DFT results

[PBEsol] (001)-oriented MnGa12 surface (Im-3, cubic), t_film = 7.5 Å: magnetic moment per atom = 0.20 Bohr magnetons per atom
[PBEsol] CsGdTe4 (P4/nbm, tetragonal): magnetic moment per atom = 1.16 Bohr magnetons per atom